Computed values

| crystal | space group | case | theory | remark | result |
|---|---|---|---|---|---|
| wurtzite AlN | #186 | complex formed by sulfur incorporated on the nitrogen sublattice and yttrium incorporated on the aluminum sublattice | r²SCAN | - | lowest total energy found for defects 3.08 Å apart minus that of the nearest pair in the +1 charge state -0.79 eV; lowest total energy found for defects 3.64 Å apart minus that of the nearest pair in the +1 charge state -0.50 eV; lowest total energy found for defects 4.37 Å apart minus that of the nearest pair in the +1 charge state -0.21 eV |
| SrCu2O2 | #141 | - | r2SCAN with HSE06 band edges | - | p-type pinning energy E_pin(p) − E_VBM 0.00 eV; EC − EF at the n-type dopability limit 1.71 eV |
| ordered ZnSe0.5S0.5 | #156 | gadolinium incorporated on the zinc sublattice, site 1a at 0 0 0 | r2SCAN with HSE06 band edges | 4f levels left out | trap level Et − Ev (0/1+) 2.63 eV; trap depth Ec − Et (0/1+) 0.03 eV |
| 3C-SiC | F-43m | N on C's site next to O on C's site | r²SCAN | - | lowest total energy found for defects 4.36 Å apart minus that of the nearest pair in the +3 charge state -0.28 eV |
| KPO3NH3(001) surface | #14 | outermost layer K, subsurface O, from the bulk band edges | HSE06 | - | ionization potential 6.39 eV |
| monoclinic ZrO2 | P21/c | Nb on Zr's site next to interstitial F | HSE06 | Nb_Zr–F_i(+2) can rearrange into a lower defect; Nb_Zr–F_i(+2) is lower with its parts further apart; Nb_Zr–F_i can rearrange into a lower defect; the host may rearrange around Nb_Zr–F_i(+2); shallow levels aren't counted | maximum stable charge 2 e |
| Sr9Cu2Zn4O14 | C2/m | Tb on Sr's site, site 4i at 0.19 0 0.73, in the growth that favours it most | r2SCAN with HSE06 band edges | - | defect formation energy at the valence band maximum (q = +1) -1.29 eV; defect formation energy at the valence band maximum (q = -1) 5.21 eV |
| Al2CS | #122 | carbon self-interstitial | HSE06 | - | trap level Et − Ev (1+/2+) 1.68 eV; trap depth Ec − Et (1+/2+) 0.84 eV |
| ErO(OH) | P21/m | (10-1) surface, ending in H over O, from the bulk band edges | r²SCAN | 4f levels left out | EA 1.12 eV |
| NaRhZrO4 | #74 | oxygen monovacancy, site 8h at 0 0.05 0.25, in the growth that favours it most | r2SCAN with HSE06 band edges | further charges may be stable | defect formation energy at the valence band maximum (q = +1) 2.15 eV; defect formation energy at the valence band maximum (q = 0) 2.02 eV; defect formation energy at the valence band maximum (q = -1) 3.84 eV; defect formation energy at the valence band maximum (q = -2) 6.27 eV |
| LaNiRuB2(001) surface | #119 | outermost layer half a plane of La, subsurface B | r²SCAN | - | work function φ 1.75 eV |
| PrAlGe(101) surface | #109 | outermost layer Pr, subsurface Al | r²SCAN | - | work function φ 2.98 eV |